Computed values

Within DFT (PBE), cubic barium titanate (+3% biaxial (001) strain at constant perpendicular cell length) is found to have an electron effective mass of 0.65 electron masses. In experiments on unstrained BaTiO3 (phase not stated), the electron mass is 10 m_e (smallest effective mass, slightly oxygen-deficient).

Within PBE+rVV10L, Br2N2Sr2Ti (I4/mmm) is found to have a volume of 20.1 Å³ per atom.

HfO8Sn3 (P2/m) (+1.2% equibiaxial strain in (001)) was studied in DFT (PBEsol), where its electron effective mass equals 0.24 electron masses.

Within DFT (PBE), GaAlO3 (R-3) (+0.75% biaxial strain in the (0001) plane) is found to have a lattice constant a of 4.969 Å, a lattice constant c of 13.35 Å, a density of 5.050 g/cm³, a mean distance to the nearest neighbour of 1.908 Å, a shortest distance from O to its first shell of neighbours of 1.899 Å and a longest distance from O to its first shell of neighbours of 2.139 Å.

Co2CrO6Re (R3) was studied in PBE+U, where its volume equals 10.7 Å³ per atom.

Hf2N5NbTi2 (Cm) was studied in DFT (LDA), where its formation energy equals -2.29 eV per atom.

InN3Y2 (Immm) was studied in PET-OMAD-S (machine-learned potential), where its shear modulus (Hill average) equals 92.32 GPa, its Young's modulus (Hill average) equals 232.6 GPa, its Poisson's ratio (Hill average) equals 0.260, its longitudinal speed of sound in a polycrystal equals 6.499 km/s, its transverse speed of sound in a polycrystal equals 3.702 km/s and its elastic Debye temperature equals 511.4 K.

SSe5 (P1) ([001] axis strained by +2%, remaining dimensions unchanged) was studied in GLLB-SC, where its electron effective mass equals 0.29 electron masses.

Within CHGNet 0.3.0 (machine-learned potential), MnFePd6 (Fm-3m) (-1.5% biaxial strain in the (001) plane) is found to have a volume of 14.8 Å³ per atom.

Within DFT (PBE), Co3Fe4Pd (Im-3m) (ε_[111] = +3%, uniaxial) is found to have a density of states within about 0.2 eV of the Fermi level of 0.990 states/eV per atom, a spin polarisation near the Fermi level of -70.66 % and a largest spin moment on one atom of 2.789 μB.

CuFeMoZn (P4mm) was studied in PET-OMat-S (machine-learned potential), where its formation energy equals 0.13 eV per atom.

Within PW91, Nb2VN3 (P-3m1) (at 6 GPa) is found to have a theoretical band gap of 0.00 eV.